First-principles data

Crystal; Space group; Case; Functional; Substitution energy E_sub [eV]
alpha-SnO; P4/nmm; C substitutional on O, 1 out of 16; rVV10; 6.42